BiSCl (space group R-3m), (10-17) facet | r2SCAN+rVV10 | surface formation energy: 0.3 J m-2
LaNi2B2 (space group I4/mmm), (105) facet, spin-unpolarized | DFT (r2SCAN) | surface formation energy: 1.6 J m-2
Na2CO3 (space group C2/m), (001) surface, another cut | r2SCAN+rVV10 (remark: may be polar) | surface formation energy: 1.1 J m-2
BaAlSnH (space group P3m1), (11-20) surface | r2SCAN+rVV10 | surface formation energy: 0.9 J m-2
AcPdGe (space group P63/mmc), (10-12) facet | DFT (r2SCAN) | surface formation energy: 0.9 J m-2
PtSbS (space group P213), (100) surface | r2SCAN+rVV10 | surface formation energy: 0.6 J m-2
LaPdGe (space group Imm2), (011) surface | DFT (r2SCAN) | surface formation energy: 0.8 J m-2
La4In3Te (space group Pm-3m), (100) surface | DFT (r2SCAN) | surface formation energy: 0.6 J m-2
Pr2FeCoSi6 (space group Cm), (112) facet, spin-unpolarized | DFT (r2SCAN) | surface formation energy: 1.4 J m-2
Ba2PbB6O12 (space group R-3), (0001) facet | r2SCAN+rVV10 | surface formation energy: 0.6 J m-2
L10 VPt, (101) facet | DFT (PBE) | surface formation energy: 2.2 J m-2
Heusler ScPd2Pb, (331) facet | r2SCAN+rVV10 | surface formation energy: 1.4 J m-2
Ba2CdB6O12 (space group R-3), (10-11) surface | r2SCAN+rVV10 | surface formation energy: 0.7 J m-2
CuTiN2 (space group P63/mmc), (11-22) facet, alternative termination | DFT (r2SCAN) | surface formation energy: 0.2 J m-2
rock-salt PaC, (100) facet | r2SCAN+rVV10 | surface formation energy: 1.7 J m-2
Ce2BiN2 (space group I4/mmm), (103) facet | r2SCAN+rVV10 | surface formation energy: 0.9 J m-2